Relaxed structures from a DFT study of PtAl2 (Fm-3m); fluorite-type structure, under a constant hydrostatic pressure of 4 GPa, in shear on (001) along [110]

They can include metastable forms, forms that only their symmetry keeps from distorting, and reference structures, such as a clean host or a free molecule. Many lattices were held, and may come from another functional.

The crystal (PtAl2), relaxed in r2SCAN with the lattice free, under a hydrostatic pressure of 4 GPa:
{"group": "Fm-3m", "cell": {"a": 5.847}, "sites": [["Al", "8c", 0.25, 0.25, 0.25], ["Pt", "4a", 0, 0, 0]]}

The crystal (PtAl2), relaxed in r2SCAN with its shear strain held at 1.4% and its other strains free, under a hydrostatic pressure of 4 GPa:
{"group": "C2/m", "cell": {"a": 7.114, "b": 4.134, "c": 4.135, "beta": 124.73}, "sites": [["Al", "4i", 0.25, 0.5, 0.253], ["Pt", "2a", 0, 0, 0]]}

The crystal (PtAl2), relaxed in r2SCAN with its shear strain held at 3.5% and its other strains free, under a hydrostatic pressure of 4 GPa:
{"group": "C2/m", "cell": {"a": 7.041, "b": 4.136, "c": 4.137, "beta": 123.95}, "sites": [["Al", "4i", 0.2498, 0.5, 0.2575], ["Pt", "2a", 0, 0, 0]]}

The crystal (PtAl2), relaxed in r2SCAN with its shear strain held at 7% and its other strains free, under a hydrostatic pressure of 4 GPa:
{"group": "C2/m", "cell": {"a": 6.914, "b": 4.142, "c": 4.145, "beta": 122.71}, "sites": [["Al", "4i", 0.2491, 0.5, 0.2645], ["Pt", "2a", 0, 0, 0]]}

The crystal (PtAl2), relaxed in r2SCAN with its shear strain held at 10.5% and its other strains free, under a hydrostatic pressure of 4 GPa:
{"group": "C2/m", "cell": {"a": 6.772, "b": 4.153, "c": 4.169, "beta": 121.66}, "sites": [["Al", "4i", 0.2484, 0.5, 0.2718], ["Pt", "2a", 0, 0, 0]]}

The crystal (PtAl2), relaxed in r2SCAN with its shear strain held at 14% and its other strains free, under a hydrostatic pressure of 4 GPa:
{"group": "C2/m", "cell": {"a": 6.621, "b": 4.165, "c": 4.199, "beta": 120.7}, "sites": [["Al", "4i", 0.2472, 0.5, 0.2791], ["Pt", "2a", 0, 0, 0]]}

The crystal (PtAl2), relaxed in r2SCAN with its shear strain held at 17.5% and its other strains free, under a hydrostatic pressure of 4 GPa:
{"group": "C2/m", "cell": {"a": 6.457, "b": 4.181, "c": 4.239, "beta": 119.87}, "sites": [["Al", "4i", 0.2454, 0.5, 0.2861], ["Pt", "2a", 0, 0, 0]]}

The crystal (PtAl2), relaxed in r2SCAN with its shear strain held at 21% and its other strains free, under a hydrostatic pressure of 4 GPa:
{"group": "C2/m", "cell": {"a": 6.288, "b": 4.2, "c": 4.277, "beta": 119.01}, "sites": [["Al", "4i", 0.2428, 0.5, 0.2923], ["Pt", "2a", 0, 0, 0]]}

The crystal (PtAl2), relaxed in r2SCAN with its shear strain held at 24.5% and its other strains free, under a hydrostatic pressure of 4 GPa:
{"group": "C2/m", "cell": {"a": 6.108, "b": 4.227, "c": 4.315, "beta": 118.15}, "sites": [["Al", "4i", 0.2391, 0.5, 0.2972], ["Pt", "2a", 0, 0, 0]]}

The crystal (PtAl2), relaxed in r2SCAN with its shear strain held at 28% and its other strains free, under a hydrostatic pressure of 4 GPa:
{"group": "C2/m", "cell": {"a": 5.931, "b": 4.244, "c": 4.357, "beta": 117.3}, "sites": [["Al", "4i", 0.2353, 0.5, 0.3024], ["Pt", "2a", 0, 0, 0]]}

The crystal (PtAl2), relaxed in r2SCAN with its shear strain held at 31.5% and its other strains free, under a hydrostatic pressure of 4 GPa:
{"group": "C2/m", "cell": {"a": 5.744, "b": 4.264, "c": 4.4, "beta": 116.45}, "sites": [["Al", "4i", 0.2302, 0.5, 0.3069], ["Pt", "2a", 0, 0, 0]]}

The crystal (PtAl2), relaxed in r2SCAN with its shear strain held at 35% and its other strains free, under a hydrostatic pressure of 4 GPa:
{"group": "C2/m", "cell": {"a": 5.529, "b": 4.306, "c": 4.428, "beta": 115.51}, "sites": [["Al", "4i", 0.2218, 0.5, 0.311], ["Pt", "2a", 0, 0, 0]]}

The crystal (PtAl2), relaxed in PBEsol with the lattice free, under a hydrostatic pressure of 4 GPa:
{"group": "Fm-3m", "cell": {"a": 5.843}, "sites": [["Al", "8c", 0.25, 0.25, 0.25], ["Pt", "4a", 0, 0, 0]]}

The crystal (PtAl2), relaxed in PBEsol with its shear strain held at 1.4% and its other strains free, under a hydrostatic pressure of 4 GPa:
{"group": "C2/m", "cell": {"a": 7.109, "b": 4.132, "c": 4.132, "beta": 124.73}, "sites": [["Al", "4i", 0.25, 0.5, 0.253], ["Pt", "2a", 0, 0, 0]]}

The crystal (PtAl2), relaxed in PBEsol with its shear strain held at 3.5% and its other strains free, under a hydrostatic pressure of 4 GPa:
{"group": "C2/m", "cell": {"a": 7.036, "b": 4.133, "c": 4.135, "beta": 123.96}, "sites": [["Al", "4i", 0.2498, 0.5, 0.2576], ["Pt", "2a", 0, 0, 0]]}

The crystal (PtAl2), relaxed in PBEsol with its shear strain held at 7% and its other strains free, under a hydrostatic pressure of 4 GPa:
{"group": "C2/m", "cell": {"a": 6.907, "b": 4.141, "c": 4.143, "beta": 122.73}, "sites": [["Al", "4i", 0.249, 0.5, 0.2646], ["Pt", "2a", 0, 0, 0]]}

The crystal (PtAl2), relaxed in PBEsol with its shear strain held at 10.5% and its other strains free, under a hydrostatic pressure of 4 GPa:
{"group": "C2/m", "cell": {"a": 6.764, "b": 4.152, "c": 4.165, "beta": 121.68}, "sites": [["Al", "4i", 0.2482, 0.5, 0.272], ["Pt", "2a", 0, 0, 0]]}

The crystal (PtAl2), relaxed in PBEsol with its shear strain held at 14% and its other strains free, under a hydrostatic pressure of 4 GPa:
{"group": "C2/m", "cell": {"a": 6.61, "b": 4.166, "c": 4.196, "beta": 120.73}, "sites": [["Al", "4i", 0.2469, 0.5, 0.2793], ["Pt", "2a", 0, 0, 0]]}

The crystal (PtAl2), relaxed in PBEsol with its shear strain held at 17.5% and its other strains free, under a hydrostatic pressure of 4 GPa:
{"group": "C2/m", "cell": {"a": 6.438, "b": 4.186, "c": 4.237, "beta": 119.96}, "sites": [["Al", "4i", 0.2449, 0.5, 0.2865], ["Pt", "2a", 0, 0, 0]]}

The crystal (PtAl2), relaxed in PBEsol with its shear strain held at 21% and its other strains free, under a hydrostatic pressure of 4 GPa:
{"group": "C2/m", "cell": {"a": 6.254, "b": 4.212, "c": 4.279, "beta": 119.21}, "sites": [["Al", "4i", 0.2417, 0.5, 0.2932], ["Pt", "2a", 0, 0, 0]]}

The crystal (PtAl2), relaxed in PBEsol with its shear strain held at 24.5% and its other strains free, under a hydrostatic pressure of 4 GPa:
{"group": "C2/m", "cell": {"a": 6.049, "b": 4.251, "c": 4.318, "beta": 118.51}, "sites": [["Al", "4i", 0.2369, 0.5, 0.2989], ["Pt", "2a", 0, 0, 0]]}

The crystal (PtAl2), relaxed in PBEsol with its shear strain held at 28% and its other strains free, under a hydrostatic pressure of 4 GPa:
{"group": "C2/m", "cell": {"a": 5.837, "b": 4.283, "c": 4.364, "beta": 117.86}, "sites": [["Al", "4i", 0.2313, 0.5, 0.3051], ["Pt", "2a", 0, 0, 0]]}

The crystal (PtAl2), relaxed in PBEsol with its shear strain held at 29.75% and its other strains free, under a hydrostatic pressure of 4 GPa:
{"group": "C2/m", "cell": {"a": 5.709, "b": 4.308, "c": 4.388, "beta": 117.66}, "sites": [["Al", "4i", 0.2273, 0.5, 0.3084], ["Pt", "2a", 0, 0, 0]]}

The crystal (PtAl2), relaxed in PBEsol with its shear strain held at 26.86% and its other strains free, under a hydrostatic pressure of 4 GPa:
{"group": "C2/m", "cell": {"a": 5.91, "b": 4.271, "c": 4.348, "beta": 118.04}, "sites": [["Al", "4i", 0.2334, 0.5, 0.303], ["Pt", "2a", 0, 0, 0]]}

The crystal (PtAl2), relaxed in RPBE with the lattice free, under a hydrostatic pressure of 4 GPa:
{"group": "Fm-3m", "cell": {"a": 5.917}, "sites": [["Al", "8c", 0.25, 0.25, 0.25], ["Pt", "4a", 0, 0, 0]]}

The crystal (PtAl2), relaxed in RPBE with its shear strain held at 1.4% and its other strains free, under a hydrostatic pressure of 4 GPa:
{"group": "C2/m", "cell": {"a": 7.199, "b": 4.184, "c": 4.184, "beta": 124.73}, "sites": [["Al", "4i", 0.25, 0.5, 0.2531], ["Pt", "2a", 0, 0, 0]]}

The crystal (PtAl2), relaxed in RPBE with its shear strain held at 3.5% and its other strains free, under a hydrostatic pressure of 4 GPa:
{"group": "C2/m", "cell": {"a": 7.124, "b": 4.186, "c": 4.187, "beta": 123.96}, "sites": [["Al", "4i", 0.2498, 0.5, 0.2577], ["Pt", "2a", 0, 0, 0]]}

The crystal (PtAl2), relaxed in RPBE with its shear strain held at 7% and its other strains free, under a hydrostatic pressure of 4 GPa:
{"group": "C2/m", "cell": {"a": 6.994, "b": 4.193, "c": 4.195, "beta": 122.73}, "sites": [["Al", "4i", 0.249, 0.5, 0.2649], ["Pt", "2a", 0, 0, 0]]}

The crystal (PtAl2), relaxed in RPBE with its shear strain held at 10.5% and its other strains free, under a hydrostatic pressure of 4 GPa:
{"group": "C2/m", "cell": {"a": 6.85, "b": 4.204, "c": 4.219, "beta": 121.69}, "sites": [["Al", "4i", 0.2482, 0.5, 0.2723], ["Pt", "2a", 0, 0, 0]]}

The crystal (PtAl2), relaxed in RPBE with its shear strain held at 14% and its other strains free, under a hydrostatic pressure of 4 GPa:
{"group": "C2/m", "cell": {"a": 6.696, "b": 4.218, "c": 4.251, "beta": 120.74}, "sites": [["Al", "4i", 0.2471, 0.5, 0.2798], ["Pt", "2a", 0, 0, 0]]}

The crystal (PtAl2), relaxed in RPBE with its shear strain held at 17.5% and its other strains free, under a hydrostatic pressure of 4 GPa:
{"group": "C2/m", "cell": {"a": 6.523, "b": 4.238, "c": 4.294, "beta": 119.97}, "sites": [["Al", "4i", 0.2451, 0.5, 0.287], ["Pt", "2a", 0, 0, 0]]}

The crystal (PtAl2), relaxed in RPBE with its shear strain held at 21% and its other strains free, under a hydrostatic pressure of 4 GPa:
{"group": "C2/m", "cell": {"a": 6.338, "b": 4.263, "c": 4.336, "beta": 119.22}, "sites": [["Al", "4i", 0.242, 0.5, 0.2936], ["Pt", "2a", 0, 0, 0]]}

The crystal (PtAl2), relaxed in RPBE with its shear strain held at 24.5% and its other strains free, under a hydrostatic pressure of 4 GPa:
{"group": "C2/m", "cell": {"a": 6.14, "b": 4.297, "c": 4.376, "beta": 118.46}, "sites": [["Al", "4i", 0.2376, 0.5, 0.2991], ["Pt", "2a", 0, 0, 0]]}

The crystal (PtAl2), relaxed in RPBE with its shear strain held at 28% and its other strains free, under a hydrostatic pressure of 4 GPa:
{"group": "C2/m", "cell": {"a": 5.943, "b": 4.321, "c": 4.419, "beta": 117.69}, "sites": [["Al", "4i", 0.2327, 0.5, 0.3048], ["Pt", "2a", 0, 0, 0]]}

The crystal (PtAl2), relaxed in RPBE with its shear strain held at 32.37% and its other strains free, under a hydrostatic pressure of 4 GPa:
{"group": "C2/m", "cell": {"a": 5.547, "b": 4.425, "c": 4.481, "beta": 117.55}, "sites": [["Al", "4i", 0.2178, 0.5, 0.314], ["Pt", "2a", 0, 0, 0]]}

The crystal (PtAl2), relaxed in RPBE with its shear strain held at 29.82% and its other strains free, under a hydrostatic pressure of 4 GPa:
{"group": "C2/m", "cell": {"a": 5.824, "b": 4.34, "c": 4.445, "beta": 117.4}, "sites": [["Al", "4i", 0.2292, 0.5, 0.3078], ["Pt", "2a", 0, 0, 0]]}

The crystal (PtAl2), relaxed in RPBE with its shear strain held at 31.5% and its other strains free, under a hydrostatic pressure of 4 GPa:
{"group": "C2/m", "cell": {"a": 5.693, "b": 4.37, "c": 4.464, "beta": 117.17}, "sites": [["Al", "4i", 0.2244, 0.5, 0.3107], ["Pt", "2a", 0, 0, 0]]}
